Q: What does HSE06 on r²SCAN geometries give for an O atom (bonded to 3 In at 2.06 to 2.13 Å) in low-density amorphous InGaZnO4 (5.24 g/cm³) (non-defective cell, melt-quench realization 3) (remark: such values missed their lab check; a learned potential made the glass; the sign means little, as η is near 1)?
A: The oxygen-17 quadrupolar coupling C_Q is 5.24 MHz.

Task: estimate the HSE06-D3(BJ)//r²SCAN+rVV10 with a ωB97M-V cluster correction result for the etch step (*O)SiF3 + MeOH(g) → *OH + SiF3(OCH3)(g) (MeOH breaking the last Si-O back bond; once the site has reacted with 2 HF) on amorphous SiO2 with a surface OH concentration of 4.1 × 10¹⁴ cm⁻² (Si center with bond distances of 1.56, 1.57 and 1.57 Å to F and 1.60 Å to O before reaction, 1.60 Å bond cleaved, 1.45 nm² simulation cell) (remark: r2SCAN+rVV10 missed its lab check on barriers; one patch of a glass that a learned potential made; one site of one small amorphous model; the surface is metastable, as it has a lower form).
Answer: activation energy from the adsorbed state 1.31 eV, transition-state energy relative to the separated reactants 0.57 eV and backward barrier from the surface-bound products 0.91 eV